Calculated properties

tetragonal Li8Cu (space group I4/mmm, No. 139) | DFT (PBEsol) | ΔEf: 0.03 eV atom⁻¹
CrFeH (space group Pmma), +0.75% biaxial strain in the (100) plane | optB88-vdW | volume: 8.0 Å³ per atom
monoclinic Ga4Al2AsSb5 (space group C2, No. 5), under biaxial strain of -1% in the (001) plane | MACE-MPA-0 (machine-learned potential) | strain energy: 1.568 meV/atom | mean in-plane stress σ∥ (positive = tensile): -0.883 GPa
Ge2Bi2Se5, nanosheet, in-plane εxx = εyy = +0.5% | sX-LDA | calculated energy gap: 0.87 eV
rhombohedral La5As4Bi (space group R-3m, No. 166) | SevenNet-l3i5 (machine-learned potential) (remark: without LO-TO splitting) | highest Γ-point phonon frequency: 165 cm⁻¹
orthorhombic Fe3CoPtNi7 (space group Pmm2, No. 25) | EAM (force field) | volume: 11.3 Å³ per atom
monoclinic BaSrIn4O8 (space group Pm, No. 6) | optB88-vdW | calculated Eg^dir: 2.172 eV
C5H4Br2OS2 (space group C2/c), at 4 GPa | GW (G0W0@PBE) | calculated Eg^dir: 3.577 eV
trigonal Pt5Se6Te4 (space group P-3m1, No. 164), +0.75% [1-100] uniaxial strain | HSE06+D3(BJ) | calculated energy gap: 0.00 eV
infinite-layer LaNiO2, +2.4% [001] uniaxial strain | HISS | net spin moment: 0.24 Bohr magnetons per atom
orthorhombic Mo4Ag3 (space group Fmmm, No. 69) | r²SCAN+SOC (remark: doubtful: it includes the strain energy of another functional's geometry) | ΔEf: 0.47 eV atom⁻¹
orthorhombic AgAu2Pb (space group Cmc21, No. 36), under biaxial strain of -1.5% in the (100) plane | DFT (PBEsol) | mean in-plane stress σ∥ (positive = tensile): -0.153 GPa
tetragonal SrNbPO2 (space group P4/mmm, No. 123) | DFT (r2SCAN) | average DOS within approximately ±0.2 eV of the Fermi level: 0.078 states/eV per atom
Zr3Fe2Cu (space group P4/mmm) | optB88-vdW | average DOS within approximately ±0.2 eV of the Fermi level: 0.745 states/eV per atom
RbLaSe2 (space group R-3m), on the lattice of RbLaS2 | hybrid DFT (HSE06) | calculated energy gap: 2.86 eV
rhombohedral Cd3Zn2STe4 (space group R3m, No. 160) | hybrid DFT (HSE06) | ΔEf: -0.58 eV atom⁻¹